First-principles data

## H3PO4-assisted hydrolysis of the Si-O bond in Si(OH)3-OB(OH)2 (a borosilicate glass cluster model) in aqueous solution, 3 additional explicit water molecules, 1 M etchant, associative mechanism
r2SCAN-D4/SMD//B3LYP-D4 results
remark: this method missed its lab check
relative free energy of the product complex (PC) at 25 °C, with the sum of the isolated reactants set to zero: 11.6 kJ/mol

## amorphous In-Ga oxide (In:Ga = 1:2), Ga atom (bonded to 4 O; 3.80 Å from the defect) at interstitial H (charge +1; as a hydroxyl; nearest metals Ga at 2.4 Å, In at 2.8 Å, Ga at 2.8 Å, In at 3.0 Å and Ga at 3.1 Å)
HSE06 on r2SCAN geometries results
remark: such values missed their lab check; a learned potential made the glass
⁷¹Ga C_Q: 23.0 MHz